Relaxed structures from a DFT study of SiH3N(CH3)2 adsorbed on Ni-terminated δ-Ni2Si(100) (axes b < a < c) precovered with 2.9 PF3 per nm²

They can include metastable forms and reference structures, such as a clean host or a free molecule. Learned potentials proposed many of the starting structures, and made any amorphous part.

A slab (C2F9H9NNi48P3Si25), relaxed in rev-vdW-DF2 with the first 32 atoms held:
97
Lattice="10.2355 0 0 -0.551 10.2207 0 0 0 27.5" pbc="T T F"
Ni 0.311 1.679 6
Ni 7.85 4.234 6
Ni 5.154 6.789 6
Ni 2.457 9.344 6
Ni 4.737 0.949 6.646
Ni 2.041 3.504 6.646
Ni 9.58 6.059 6.646
Ni 6.883 8.614 6.646
Si 9.008 0.055 6.872
Si 6.311 2.61 6.872
Si 3.615 5.165 6.872
Si 0.918 7.72 6.872
Si 2.542 1.332 7.232
Si -0.155 3.887 7.232
Si 7.384 6.443 7.232
Si 4.687 8.998 7.232
Ni 8.507 2.226 7.459
Ni 5.81 4.782 7.459
Ni 3.114 7.337 7.459
Ni 0.417 9.892 7.459
Ni 6.777 0.401 8.104
Ni 4.081 2.956 8.104
Ni 1.384 5.511 8.104
Ni 8.923 8.067 8.104
Ni 0.762 2.154 8.508
Ni 8.3 4.709 8.508
Ni 5.604 7.264 8.508
Ni 2.907 9.819 8.508
Ni 9.268 0.329 9.154
Ni 6.571 2.884 9.154
Ni 3.874 5.439 9.154
Ni 1.178 7.994 9.154
Si 2.282 3.769 9.226
Si 5.008 1.228 9.302
Si 9.828 6.337 9.36
Si 7.165 8.888 9.351
Si 6.072 5.032 9.719
Si 8.72 2.495 9.751
Si 3.356 7.599 9.768
Si 0.626 10.128 9.811
Ni 2.788 1.579 9.87
Ni 0.05 4.128 9.909
Ni 4.966 9.282 9.892
Ni 7.618 6.674 9.967
Ni 1.736 5.963 10.528
Ni 4.606 3.404 10.594
Ni 9.332 8.454 10.58
Ni 7.283 0.946 10.738
Ni 5.224 6.779 11.033
Ni 2.515 9.415 11.028
Ni 0.179 1.659 11.105
Ni 7.687 4.167 11.198
Ni 1.974 3.418 11.397
Ni 4.718 0.977 11.518
Ni 9.551 5.952 11.606
Ni 6.874 8.6 11.574
Si 3.613 5.133 11.746
Si 2.454 1.269 12.166
Si -0.158 3.828 12.22
Ni 3.087 7.33 12.158
Si 0.839 7.55 12.217
Si 4.667 8.985 12.15
Ni 0.397 9.792 12.233
Si 6.194 2.591 12.313
Si 7.348 6.384 12.293
Si 8.384 10.216 12.277
Ni 8.472 2.225 12.751
Ni 5.665 4.841 12.754
Ni 3.871 2.939 12.878
Ni 1.623 5.311 12.938
Ni 8.896 8.012 12.984
Ni 6.642 0.336 13.055
H 4.019 7.185 14.279
H 3.803 2.702 14.384
H 1.974 5.627 14.414
Si 3.171 4.369 14.478
N 4.791 5.24 14.647
P 9.098 2.505 14.719
P 5.938 0.124 15.001
C 4.666 6.663 15.006
H 5.658 7.136 15
P 9.124 7.941 15.042
F 0.37 2.195 15.091
F 3.942 9.713 15.2
H 5.785 3.522 15.411
F 9.001 3.948 15.376
H 6.65 5.068 15.646
C 5.665 4.582 15.652
F 0.2 7.302 15.659
F 8.448 1.717 15.93
H 2.753 4.047 15.882
F 9.156 9.29 15.866
F 5.711 1.348 15.984
H 4.218 6.778 16.011
F 8.088 7.159 15.958
F 6.15 9.407 16.027
H 5.232 4.673 16.665

A slab (C2F9H9NNi48P3Si25), relaxed in rev-vdW-DF2 with the first 32 atoms held:
97
Lattice="10.2355 0 0 -0.551 10.2207 0 0 0 27.5" pbc="T T F"
Ni 0.311 1.679 6
Ni 7.85 4.234 6
Ni 5.154 6.789 6
Ni 2.457 9.344 6
Ni 4.737 0.949 6.646
Ni 2.041 3.504 6.646
Ni 9.58 6.059 6.646
Ni 6.883 8.614 6.646
Si 9.008 0.055 6.872
Si 6.311 2.61 6.872
Si 3.615 5.165 6.872
Si 0.918 7.72 6.872
Si 2.542 1.332 7.232
Si -0.155 3.887 7.232
Si 7.384 6.443 7.232
Si 4.687 8.998 7.232
Ni 8.507 2.226 7.459
Ni 5.81 4.782 7.459
Ni 3.114 7.337 7.459
Ni 0.417 9.892 7.459
Ni 6.777 0.401 8.104
Ni 4.081 2.956 8.104
Ni 1.384 5.511 8.104
Ni 8.923 8.067 8.104
Ni 0.762 2.154 8.508
Ni 8.3 4.709 8.508
Ni 5.604 7.264 8.508
Ni 2.907 9.819 8.508
Ni 9.268 0.329 9.154
Ni 6.571 2.884 9.154
Ni 3.874 5.439 9.154
Ni 1.178 7.994 9.154
Si 5.003 1.224 9.313
Si 2.301 3.784 9.314
Si 9.839 6.337 9.319
Si 7.147 8.889 9.319
Si 6.058 5.044 9.717
Si 0.677 10.167 9.714
Si 8.724 2.459 9.805
Si 3.333 7.566 9.805
Ni 2.805 1.61 9.913
Ni 0.063 4.122 9.909
Ni 7.635 6.707 9.908
Ni 4.91 9.228 9.909
Ni 7.177 0.806 10.562
Ni 1.767 5.932 10.562
Ni 9.432 8.604 10.597
Ni 4.577 3.48 10.657
Ni 0.342 1.612 11.072
Ni 7.758 4.252 11.085
Ni 5.176 6.699 11.085
Ni 2.388 9.372 11.072
Ni 4.706 0.901 11.522
Ni 1.994 3.47 11.523
Ni 9.531 6 11.528
Ni 6.826 8.563 11.528
Si 2.503 1.292 12.198
Ni 8.473 2.191 12.218
Si 6.23 2.53 12.162
Si -0.188 3.848 12.232
Si 3.538 5.08 12.162
Si 7.328 6.383 12.195
Ni 3.079 7.302 12.218
Si 0.834 7.647 12.156
Si 4.649 8.963 12.232
Si 8.387 10.188 12.156
Ni 0.394 9.87 12.643
Ni 5.769 4.74 12.711
Ni 6.747 0.347 12.95
Ni 8.841 7.981 12.867
Ni 4.01 2.881 12.981
Ni 1.331 5.479 12.95
H 3.506 2.348 14.301
N 5.966 4.95 14.712
P 0.618 10.11 14.689
H 7.64 3.643 14.813
H 4.569 6.551 14.811
H 6.288 7.031 14.848
H 8.026 5.385 14.85
P 6.89 0.144 15.002
Si 4.719 3.633 14.963
P 1.117 5.618 15.001
C 7.319 4.62 15.199
C 5.562 6.284 15.198
F 0.859 1.299 15.334
F 2.04 9.866 15.337
F -0.186 6.335 15.562
F 7.121 9.102 15.568
F -0.218 9.236 15.709
H 5.456 2.657 15.812
H 3.699 4.319 15.804
F 7.656 1.226 15.872
F 1.037 4.331 15.917
F 2.156 6.444 15.87
F 5.054 10.218 15.912
H 7.336 4.592 16.303
H 5.533 6.3 16.302

A slab (C2F9H9NNi48P3Si25), relaxed in rev-vdW-DF2 with the first 32 atoms held:
97
Lattice="10.2355 0 0 -0.551 10.2207 0 0 0 27.5" pbc="T T F"
Ni 0.311 1.679 6
Ni 7.85 4.234 6
Ni 5.154 6.789 6
Ni 2.457 9.344 6
Ni 4.737 0.949 6.646
Ni 2.041 3.504 6.646
Ni 9.58 6.059 6.646
Ni 6.883 8.614 6.646
Si 9.008 0.055 6.872
Si 6.311 2.61 6.872
Si 3.615 5.165 6.872
Si 0.918 7.72 6.872
Si 2.542 1.332 7.232
Si -0.155 3.887 7.232
Si 7.384 6.443 7.232
Si 4.687 8.998 7.232
Ni 8.507 2.226 7.459
Ni 5.81 4.782 7.459
Ni 3.114 7.337 7.459
Ni 0.417 9.892 7.459
Ni 6.777 0.401 8.104
Ni 4.081 2.956 8.104
Ni 1.384 5.511 8.104
Ni 8.923 8.067 8.104
Ni 0.762 2.154 8.508
Ni 8.3 4.709 8.508
Ni 5.604 7.264 8.508
Ni 2.907 9.819 8.508
Ni 9.268 0.329 9.154
Ni 6.571 2.884 9.154
Ni 3.874 5.439 9.154
Ni 1.178 7.994 9.154
Si 2.292 3.776 9.234
Si 5.005 1.222 9.32
Si 9.835 6.338 9.33
Si 7.147 8.888 9.335
Si 6.057 5.039 9.721
Si 8.716 2.458 9.805
Si 3.342 7.572 9.789
Si 0.643 10.129 9.795
Ni 2.797 1.597 9.875
Ni 0.061 4.132 9.888
Ni 7.619 6.691 9.929
Ni 4.921 9.238 9.919
Ni 7.176 0.818 10.581
Ni 4.594 3.458 10.646
Ni 1.772 5.952 10.555
Ni 9.335 8.488 10.576
Ni 2.5 9.393 11.045
Ni 0.321 1.689 11.073
Ni 7.786 4.26 11.065
Ni 5.204 6.741 11.074
Ni 2.004 3.479 11.409
Ni 4.702 0.965 11.543
Ni 9.553 5.997 11.554
Ni 6.863 8.588 11.559
Si 3.598 5.138 12.034
Si 2.492 1.301 12.152
Si 6.21 2.553 12.227
Si -0.199 3.836 12.19
Si 7.373 6.432 12.243
Ni 3.088 7.329 12.224
Si 0.853 7.593 12.188
Si 4.673 8.989 12.226
Si 8.384 10.198 12.229
Ni 8.454 2.192 12.255
Ni 0.398 9.834 12.255
Ni 5.812 4.771 12.649
Ni 1.426 5.339 12.917
Ni 6.719 0.376 12.976
Ni 3.856 2.98 12.953
Ni 8.923 8.026 12.984
H 1.265 5.304 14.436
H 3.705 2.789 14.468
Si 2.441 3.974 14.577
P 6.223 4.865 14.688
H 0.855 0.859 14.838
P 6.419 0.275 15.025
P 9.306 8.125 15.028
F 7.743 4.744 15.099
H 2.591 1.148 15.172
H 9.473 2.693 15.28
N 1.347 2.857 15.319
C 1.573 1.43 15.463
H 3.219 4.822 15.536
F 5.848 6.158 15.508
F 0.584 8.131 15.499
F 4.986 0.622 15.6
F 5.694 3.792 15.722
H -0.137 4.322 15.669
C 0.036 3.249 15.811
F 6.043 9.109 15.761
F 8.852 9.413 15.832
F 7.261 1.169 16.019
F 8.789 7.05 16.064
H 1.421 1.113 16.511
H -0.063 3.026 16.889

A slab (C2F9H9NNi48P3Si25), relaxed in rev-vdW-DF2 with the first 32 atoms held:
97
Lattice="10.2355 0 0 -0.551 10.2207 0 0 0 27.5" pbc="T T F"
Ni 0.311 1.679 6
Ni 7.85 4.234 6
Ni 5.154 6.789 6
Ni 2.457 9.344 6
Ni 4.737 0.949 6.646
Ni 2.041 3.504 6.646
Ni 9.58 6.059 6.646
Ni 6.883 8.614 6.646
Si 9.008 0.055 6.872
Si 6.311 2.61 6.872
Si 3.615 5.165 6.872
Si 0.918 7.72 6.872
Si 2.542 1.332 7.232
Si -0.155 3.887 7.232
Si 7.384 6.443 7.232
Si 4.687 8.998 7.232
Ni 8.507 2.226 7.459
Ni 5.81 4.782 7.459
Ni 3.114 7.337 7.459
Ni 0.417 9.892 7.459
Ni 6.777 0.401 8.104
Ni 4.081 2.956 8.104
Ni 1.384 5.511 8.104
Ni 8.923 8.067 8.104
Ni 0.762 2.154 8.508
Ni 8.3 4.709 8.508
Ni 5.604 7.264 8.508
Ni 2.907 9.819 8.508
Ni 9.268 0.329 9.154
Ni 6.571 2.884 9.154
Ni 3.874 5.439 9.154
Ni 1.178 7.994 9.154
Si 4.997 1.221 9.301
Si 2.308 3.781 9.286
Si 9.836 6.349 9.343
Si 7.147 8.879 9.337
Si 6.039 5.046 9.744
Si 3.353 7.584 9.73
Si 8.75 2.477 9.778
Si 0.649 10.122 9.805
Ni 2.785 1.587 9.891
Ni 0.11 4.17 9.892
Ni 4.92 9.238 9.905
Ni 7.606 6.682 9.951
Ni 7.204 0.804 10.524
Ni 4.551 3.462 10.618
Ni 9.316 8.501 10.574
Ni 1.858 6.059 10.705
Ni 7.822 4.273 11.027
Ni 0.366 1.724 11.05
Ni 5.067 6.734 11.09
Ni 2.483 9.265 11.076
Ni 4.675 0.915 11.514
Ni 2.05 3.494 11.49
Ni 9.558 6.032 11.569
Ni 6.825 8.549 11.565
Si 6.249 2.538 12.026
Si 2.512 1.305 12.211
Ni 8.483 2.193 12.195
Si -0.192 3.858 12.158
Si 3.56 5.118 12.185
Si 4.665 8.971 12.201
Ni 0.381 9.862 12.236
Si 8.37 10.191 12.19
Si 7.367 6.418 12.281
Si 0.854 7.635 12.265
Ni 5.812 4.72 12.593
Ni 3.096 7.334 12.703
Ni 6.725 0.399 12.87
Ni 4.019 2.916 12.97
Ni 1.331 5.361 13.035
Ni 8.886 8.042 12.976
H 6.635 5.58 13.626
H 6.995 0.891 14.567
H 3.88 2.797 14.563
Si 5.239 3.775 14.641
P 3.371 7.914 14.684
P 1.13 4.603 14.968
P 8.774 8.142 15.038
H 5.236 0.93 15.14
F 0.759 3.064 15.109
F 3.016 9.412 15.075
H 8.377 3.004 15.157
F 4.818 7.856 15.337
C 6.247 1.279 15.368
N 6.307 2.701 15.499
H 4.936 4.879 15.594
F 8.114 9.415 15.72
C 7.604 3.21 15.925
F -0.018 5.162 15.909
F 7.959 7.051 15.851
F 2.6 7.241 15.888
F -0.144 8.12 15.913
F 2.289 4.585 16.046
H 7.559 4.297 16.085
H 6.615 0.776 16.278
H 7.919 2.73 16.866

A slab (C2F9H9NNi48P3Si25), relaxed in rev-vdW-DF2 with the first 32 atoms held:
97
Lattice="10.2355 0 0 -0.551 10.2207 0 0 0 27.5" pbc="T T F"
Ni 0.311 1.679 6
Ni 7.85 4.234 6
Ni 5.154 6.789 6
Ni 2.457 9.344 6
Ni 4.737 0.949 6.646
Ni 2.041 3.504 6.646
Ni 9.58 6.059 6.646
Ni 6.883 8.614 6.646
Si 9.008 0.055 6.872
Si 6.311 2.61 6.872
Si 3.615 5.165 6.872
Si 0.918 7.72 6.872
Si 2.542 1.332 7.232
Si -0.155 3.887 7.232
Si 7.384 6.443 7.232
Si 4.687 8.998 7.232
Ni 8.507 2.226 7.459
Ni 5.81 4.782 7.459
Ni 3.114 7.337 7.459
Ni 0.417 9.892 7.459
Ni 6.777 0.401 8.104
Ni 4.081 2.956 8.104
Ni 1.384 5.511 8.104
Ni 8.923 8.067 8.104
Ni 0.762 2.154 8.508
Ni 8.3 4.709 8.508
Ni 5.604 7.264 8.508
Ni 2.907 9.819 8.508
Ni 9.268 0.329 9.154
Ni 6.571 2.884 9.154
Ni 3.874 5.439 9.154
Ni 1.178 7.994 9.154
Si 2.282 3.769 9.226
Si 5.008 1.228 9.302
Si 9.828 6.337 9.36
Si 7.165 8.888 9.351
Si 6.072 5.032 9.719
Si 8.72 2.495 9.751
Si 3.356 7.599 9.768
Si 0.626 10.128 9.811
Ni 2.788 1.579 9.87
Ni 0.05 4.128 9.909
Ni 4.966 9.282 9.892
Ni 7.618 6.674 9.967
Ni 1.736 5.963 10.528
Ni 4.606 3.403 10.593
Ni 9.333 8.454 10.58
Ni 7.283 0.946 10.738
Ni 5.224 6.779 11.033
Ni 2.514 9.414 11.028
Ni 0.178 1.659 11.105
Ni 7.687 4.166 11.198
Ni 1.974 3.418 11.398
Ni 4.718 0.977 11.518
Ni 9.551 5.951 11.606
Ni 6.874 8.6 11.574
Si 3.613 5.132 11.746
Si 2.454 1.269 12.166
Si -0.159 3.828 12.22
Ni 3.087 7.33 12.158
Si 0.838 7.55 12.217
Si 4.666 8.985 12.15
Ni 0.397 9.792 12.233
Si 6.193 2.591 12.313
Si 7.347 6.384 12.292
Si 8.384 10.215 12.278
Ni 8.472 2.224 12.751
Ni 5.665 4.841 12.754
Ni 3.87 2.939 12.878
Ni 1.622 5.311 12.938
Ni 8.895 8.011 12.983
Ni 6.641 0.335 13.055
H 4.023 7.186 14.276
H 3.804 2.701 14.384
H 1.972 5.623 14.416
Si 3.171 4.368 14.479
N 4.791 5.241 14.646
P 9.099 2.498 14.719
P 5.937 0.125 15.001
C 4.666 6.664 15.005
H 5.658 7.135 15.005
P 9.119 7.929 15.042
F 0.373 2.192 15.088
F 3.941 9.715 15.202
H 5.777 3.52 15.415
F 8.998 3.937 15.383
H 6.654 5.061 15.638
C 5.665 4.582 15.651
F 0.182 7.263 15.657
F 8.453 1.701 15.926
H 2.754 4.045 15.884
F 9.175 9.275 15.871
F 5.711 1.35 15.983
H 4.213 6.778 16.008
F 8.067 7.164 15.953
F 6.15 9.41 16.029
H 5.237 4.681 16.665

A slab (C2F9H9NNi48P3Si25), relaxed in rev-vdW-DF2 with the first 32 atoms held:
97
Lattice="10.2355 0 0 -0.551 10.2207 0 0 0 27.5" pbc="T T F"
Ni 0.311 1.679 6
Ni 7.85 4.234 6
Ni 5.154 6.789 6
Ni 2.457 9.344 6
Ni 4.737 0.949 6.646
Ni 2.041 3.504 6.646
Ni 9.58 6.059 6.646
Ni 6.883 8.614 6.646
Si 9.008 0.055 6.872
Si 6.311 2.61 6.872
Si 3.615 5.165 6.872
Si 0.918 7.72 6.872
Si 2.542 1.332 7.232
Si -0.155 3.887 7.232
Si 7.384 6.443 7.232
Si 4.687 8.998 7.232
Ni 8.507 2.226 7.459
Ni 5.81 4.782 7.459
Ni 3.114 7.337 7.459
Ni 0.417 9.892 7.459
Ni 6.777 0.401 8.104
Ni 4.081 2.956 8.104
Ni 1.384 5.511 8.104
Ni 8.923 8.067 8.104
Ni 0.762 2.154 8.508
Ni 8.3 4.709 8.508
Ni 5.604 7.264 8.508
Ni 2.907 9.819 8.508
Ni 9.268 0.329 9.154
Ni 6.571 2.884 9.154
Ni 3.874 5.439 9.154
Ni 1.178 7.994 9.154
Si 5 1.219 9.316
Si 2.299 3.775 9.285
Si 9.836 6.331 9.283
Si 7.138 8.892 9.315
Si 3.359 7.595 9.713
Si 8.741 2.474 9.78
Si 6.026 5.02 9.802
Si 0.642 10.122 9.801
Ni 2.776 1.567 9.9
Ni 0.102 4.157 9.921
Ni 7.605 6.688 9.899
Ni 4.919 9.242 9.914
Ni 7.187 0.833 10.559
Ni 4.489 3.364 10.563
Ni 1.883 6.037 10.626
Ni 9.307 8.496 10.562
Ni 0.35 1.719 11.066
Ni 7.886 4.273 11.067
Ni 5.059 6.806 11.097
Ni 2.478 9.256 11.092
Ni 4.697 0.895 11.533
Ni 2.032 3.492 11.487
Ni 9.567 6.047 11.483
Ni 6.831 8.57 11.531
Si 6.23 2.53 12.141
Si 0.855 7.645 12.147
Si 8.381 10.187 12.14
Si 2.513 1.295 12.206
Ni 8.482 2.198 12.225
Si -0.177 3.863 12.241
Ni 5.775 4.744 12.248
Si 3.542 5.101 12.157
Si 7.347 6.41 12.203
Si 4.654 8.963 12.217
Ni 0.379 9.855 12.244
Ni 3.084 7.311 12.719
Ni 4.024 2.906 12.946
Ni 8.876 8.002 12.943
Ni 6.761 0.383 12.966
Ni 1.33 5.458 12.961
H 0.433 4.502 13.818
N 3.3 7.598 14.699
H 3.538 9.69 14.742
H 4.997 6.327 14.838
H 5.348 8.077 14.8
H 1.841 9.14 14.796
Si 2.097 6.259 14.901
P 7.203 0.83 14.956
P 3.789 2.788 14.999
P 8.751 7.719 14.99
C 2.86 8.929 15.149
C 4.661 7.314 15.186
F 8.705 0.679 15.441
F 7 2.323 15.45
F 2.335 2.89 15.617
F 8.927 6.259 15.575
H 2.843 5.289 15.733
F 7.396 8.035 15.747
F 4.197 1.462 15.765
H 1.068 6.869 15.775
F 4.545 3.778 15.977
F 9.687 8.502 15.998
F 6.527 0.119 16.199
H 4.686 7.336 16.29
H 2.879 8.986 16.252

A slab (C2F9H9NNi48P3Si25), relaxed in rev-vdW-DF2 with the first 32 atoms held:
97
Lattice="10.2355 0 0 -0.551 10.2207 0 0 0 27.5" pbc="T T F"
Ni 0.311 1.679 6
Ni 7.85 4.234 6
Ni 5.154 6.789 6
Ni 2.457 9.344 6
Ni 4.737 0.949 6.646
Ni 2.041 3.504 6.646
Ni 9.58 6.059 6.646
Ni 6.883 8.614 6.646
Si 9.008 0.055 6.872
Si 6.311 2.61 6.872
Si 3.615 5.165 6.872
Si 0.918 7.72 6.872
Si 2.542 1.332 7.232
Si -0.155 3.887 7.232
Si 7.384 6.443 7.232
Si 4.687 8.998 7.232
Ni 8.507 2.226 7.459
Ni 5.81 4.782 7.459
Ni 3.114 7.337 7.459
Ni 0.417 9.892 7.459
Ni 6.777 0.401 8.104
Ni 4.081 2.956 8.104
Ni 1.384 5.511 8.104
Ni 8.923 8.067 8.104
Ni 0.762 2.154 8.508
Ni 8.3 4.709 8.508
Ni 5.604 7.264 8.508
Ni 2.907 9.819 8.508
Ni 9.268 0.329 9.154
Ni 6.571 2.884 9.154
Ni 3.874 5.439 9.154
Ni 1.178 7.994 9.154
Si 5.009 1.229 9.341
Si 2.307 3.775 9.303
Si 9.821 6.328 9.269
Si 7.147 8.889 9.348
Si 8.745 2.483 9.719
Si 3.385 7.616 9.695
Si 6.022 5.018 9.825
Si 0.638 10.149 9.768
Ni 2.776 1.576 9.911
Ni 0.098 4.149 9.885
Ni 7.593 6.667 9.93
Ni 4.969 9.278 9.938
Ni 9.286 8.515 10.539
Ni 4.483 3.374 10.577
Ni 1.911 5.982 10.585
Ni 7.296 0.921 10.723
Ni 2.526 9.331 11.017
Ni 0.23 1.731 11.07
Ni 7.878 4.148 11.083
Ni 5.019 6.837 11.143
Ni 2.022 3.486 11.518
Ni 9.537 6.004 11.472
Ni 4.734 0.93 11.567
Ni 6.903 8.525 11.582
Si 0.881 7.676 11.798
Ni 0.427 9.901 12.142
Si 2.542 1.346 12.219
Si -0.185 3.836 12.17
Ni 5.795 4.765 12.23
Si 3.541 5.147 12.205
Si 4.627 8.939 12.206
Si 8.401 10.168 12.236
Si 6.254 2.53 12.261
Si 7.428 6.406 12.291
Ni 8.495 2.191 12.701
Ni 2.975 7.388 12.713
Ni 1.294 5.46 12.906
Ni 6.707 0.233 13.045
Ni 4.042 2.963 12.972
Ni 9.124 8.007 12.992
H 2.8 8.084 14.127
H 0.846 5.365 14.386
Si 1.554 6.955 14.529
H 0.943 9.832 14.565
P 8.749 2.714 14.692
N -0.001 7.928 14.779
P 3.895 2.991 15.038
P 5.937 9.666 14.959
F 8.417 4.21 15.104
F 5.649 8.108 15.087
C 0.332 9.283 15.3
F -0.048 2.604 15.356
H 9.17 6.216 15.462
H 9.644 9.851 15.482
F 3.059 1.872 15.789
F 3.238 4.24 15.758
C 9.416 7.224 15.808
F 7.951 2.05 15.883
F 5.2 2.918 15.929
H 2.051 6.765 15.926
F 4.759 10.153 15.9
H 8.486 7.78 15.978
F 7.098 9.682 16.048
H 0.893 9.209 16.251
H -0.272 7.158 16.766

A slab (C2F9H9NNi48P3Si25), relaxed in rev-vdW-DF2 with the first 32 atoms held:
97
Lattice="10.2355 0 0 -0.551 10.2207 0 0 0 27.5" pbc="T T F"
Ni 0.311 1.679 6
Ni 7.85 4.234 6
Ni 5.154 6.789 6
Ni 2.457 9.344 6
Ni 4.737 0.949 6.646
Ni 2.041 3.504 6.646
Ni 9.58 6.059 6.646
Ni 6.883 8.614 6.646
Si 9.008 0.055 6.872
Si 6.311 2.61 6.872
Si 3.615 5.165 6.872
Si 0.918 7.72 6.872
Si 2.542 1.332 7.232
Si -0.155 3.887 7.232
Si 7.384 6.443 7.232
Si 4.687 8.998 7.232
Ni 8.507 2.226 7.459
Ni 5.81 4.782 7.459
Ni 3.114 7.337 7.459
Ni 0.417 9.892 7.459
Ni 6.777 0.401 8.104
Ni 4.081 2.956 8.104
Ni 1.384 5.511 8.104
Ni 8.923 8.067 8.104
Ni 0.762 2.154 8.508
Ni 8.3 4.709 8.508
Ni 5.604 7.264 8.508
Ni 2.907 9.819 8.508
Ni 9.268 0.329 9.154
Ni 6.571 2.884 9.154
Ni 3.874 5.439 9.154
Ni 1.178 7.994 9.154
Si 4.997 1.222 9.325
Si 2.295 3.775 9.304
Si 9.837 6.328 9.304
Si 7.142 8.889 9.323
Si 8.726 2.457 9.795
Si 6.031 5.014 9.795
Si 3.342 7.579 9.783
Si 0.637 10.124 9.796
Ni 2.774 1.576 9.911
Ni 0.075 4.13 9.907
Ni 7.616 6.689 9.908
Ni 4.92 9.244 9.925
Ni 1.803 5.955 10.528
Ni 7.181 0.828 10.574
Ni 4.477 3.396 10.575
Ni 9.34 8.485 10.578
Ni 0.344 1.716 11.051
Ni 7.887 4.268 11.051
Ni 5.193 6.83 11.055
Ni 2.495 9.387 11.056
Ni 4.72 0.939 11.549
Ni 2.016 3.485 11.521
Ni 9.563 6.034 11.521
Ni 6.872 8.6 11.547
Si 2.529 1.322 12.229
Ni 8.482 2.199 12.238
Si 6.238 2.546 12.207
Si -0.174 3.866 12.231
Ni 5.795 4.762 12.244
Si 3.554 5.105 12.183
Si 7.372 6.43 12.221
Ni 3.092 7.316 12.226
Si 0.858 7.654 12.198
Si 4.683 8.994 12.248
Ni 0.397 9.873 12.246
Si 8.395 10.198 12.215
Ni 1.351 5.475 12.858
Ni 6.758 0.385 12.98
Ni 4.028 2.943 12.965
Ni 8.904 8.009 12.965
P 6.909 0.556 15.048
P 3.682 3.126 15.002
P 9.005 7.618 15
F 9.527 6.189 15.442
F 2.265 3.669 15.459
F 8.313 0.305 15.734
F 6.623 1.963 15.714
F 3.726 1.858 15.945
F 4.567 4.093 15.881
F 7.69 7.634 15.876
F -0.308 8.472 15.955
F 5.481 9.896 16.02
H 2.582 8.216 17.832
H 0.528 4.884 17.947
H 0.54 6.654 18.151
H 4.665 6.936 18.166
H 2.551 3.606 18.39
N 2.389 5.703 18.493
C 0.937 5.712 18.553
Si 3.278 7.184 18.654
H 4.062 4.459 18.796
C 2.975 4.455 18.954
H 0.554 5.589 19.587
H 2.78 4.266 20.03
H 3.371 7.7 20.063

A slab (C2F9H9NNi48P3Si25), relaxed in rev-vdW-DF2 with the first 32 atoms held:
97
Lattice="10.2355 0 0 -0.551 10.2207 0 0 0 27.5" pbc="T T F"
Ni 0.311 1.679 6
Ni 7.85 4.234 6
Ni 5.154 6.789 6
Ni 2.457 9.344 6
Ni 4.737 0.949 6.646
Ni 2.041 3.504 6.646
Ni 9.58 6.059 6.646
Ni 6.883 8.614 6.646
Si 9.008 0.055 6.872
Si 6.311 2.61 6.872
Si 3.615 5.165 6.872
Si 0.918 7.72 6.872
Si 2.542 1.332 7.232
Si -0.155 3.887 7.232
Si 7.384 6.443 7.232
Si 4.687 8.998 7.232
Ni 8.507 2.226 7.459
Ni 5.81 4.782 7.459
Ni 3.114 7.337 7.459
Ni 0.417 9.892 7.459
Ni 6.777 0.401 8.104
Ni 4.081 2.956 8.104
Ni 1.384 5.511 8.104
Ni 8.923 8.067 8.104
Ni 0.762 2.154 8.508
Ni 8.3 4.709 8.508
Ni 5.604 7.264 8.508
Ni 2.907 9.819 8.508
Ni 9.268 0.329 9.154
Ni 6.571 2.884 9.154
Ni 3.874 5.439 9.154
Ni 1.178 7.994 9.154
Si 4.998 1.223 9.322
Si 2.296 3.776 9.302
Si 9.837 6.328 9.303
Si 7.143 8.889 9.32
Si 8.726 2.458 9.795
Si 6.031 5.015 9.794
Si 3.343 7.579 9.782
Si 0.638 10.125 9.794
Ni 2.775 1.577 9.906
Ni 0.076 4.131 9.904
Ni 7.616 6.688 9.906
Ni 4.921 9.244 9.92
Ni 1.806 5.957 10.531
Ni 7.18 0.827 10.572
Ni 4.478 3.394 10.575
Ni 9.339 8.488 10.575
Ni 0.34 1.712 11.052
Ni 7.881 4.264 11.053
Ni 5.19 6.83 11.054
Ni 2.496 9.382 11.055
Ni 4.72 0.939 11.545
Ni 2.012 3.482 11.517
Ni 9.558 6.029 11.519
Ni 6.875 8.594 11.543
Si 2.527 1.319 12.22
Ni 8.478 2.195 12.24
Si 6.236 2.545 12.219
Si -0.18 3.861 12.224
Ni 5.788 4.762 12.246
Si 3.547 5.102 12.178
Si 7.371 6.426 12.222
Ni 3.093 7.315 12.244
Si 0.859 7.651 12.178
Si 4.682 8.991 12.237
Ni 0.4 9.87 12.247
Si 8.398 10.196 12.21
Ni 1.344 5.47 12.86
Ni 6.758 0.375 12.969
Ni 4.021 2.939 12.963
Ni 8.909 8.007 12.963
P 6.874 0.445 15.035
P 3.627 3.103 14.992
P 9.119 7.653 14.996
F 2.238 3.749 15.405
F 9.816 6.293 15.423
F 8.282 0.263 15.734
F 6.46 1.773 15.793
F 3.524 1.81 15.899
F 4.543 3.972 15.937
F 7.859 7.544 15.942
F -0.241 8.616 15.89
F 5.508 9.648 15.929
H 2.879 9.237 16.715
H 2.042 7.998 17.693
C 2.446 9.02 17.712
H 1.602 9.715 17.863
H 5.004 0.671 18.083
H 5.431 7.356 18.481
N 3.416 9.161 18.784
C 4.454 0.296 18.967
H 3.61 0.986 19.147
Si 4.299 7.793 19.369
H 3.343 6.653 19.475
H 5.126 0.347 19.835
H 4.875 8.158 20.694
